Simulation summary

| formula | system | method | shortest bond length from Cr to the ligand's O [Å] | longest bond length from Cr to the ligand's O [Å] | bond length from Cr to hydroxide [Å] | shortest bond length from Cr to water [Å] | longest bond length from Cr to water [Å] |
|---|---|---|---|---|---|---|---|
| [Cr(HO<sub>2</sub>)<sub>2</sub>(OH)(H<sub>2</sub>O)<sub>3</sub>] species in an aqueous medium | octahedral, quartet, ligand bound by 2 O, protonated at O ×2; ligand, in any protonation state: peroxide | B3LYP-D4/C-PCM with no outer waters | 1.922 | 1.930 | 1.917 | 2.100 | 2.111 |